Formula & Symmetry & System & Method & Remark & Enthalpy of formation [eV per atom] & observed \\
\hline
TiPd4Te6Se4 & P3m1 & - & PBE+D3(BJ) & - & -0.37 & - \\
Ge3Si3N8 & R-3m & - & r2SCAN & doubtful: it includes the strain energy of another functional's geometry & -0.58 & - \\
HgZnSnSe2S2 & C2 & - & PBEsol & - & -0.41 & - \\
Ga2SeS & P-3m1 & freestanding sheet, layer number N = 1 & PET-OMAD-S+D3(BJ) (machine-learned potential) & - & -0.53 & - \\
MgCdCaO3 (magnesium cadmium calcium oxide) & C2/m & - & PBEsol+D3(BJ) & doubtful: it includes the strain energy of another functional's geometry & -2.27 & - \\
MgO (magnesium monoxide) & Fm-3m & - & PBE+D3(BJ) & - & -2.87 & formation enthalpy = -143.84 kcal/mol, or -3.1188 eV/atom (periclase) \\
MnCo2Ni intermetallic & Pmm2 & - & LDA & doubtful: it includes the strain energy of another functional's geometry & 0.13 & - \\
SnGeF4 & P2_1 & - & r2SCAN+rVV10+SOC & doubtful: it includes the strain energy of another functional's geometry & -2.30 & - \\
RbKH2In2B2P4O18 & P1 & - & SevenNet-l3i5 (machine-learned potential) & - & -2.11 & - \\
W3Ag2 & Fmmm & - & AM05 & doubtful: it includes the strain energy of another functional's geometry & 0.28 & - \\
AgGaSbCl & R3m & - & LDA & - & -0.31 & - \\
WMo3S4Te4 & Pm & - & r2SCAN & doubtful: it includes the strain energy of another functional's geometry & -0.45 & - \\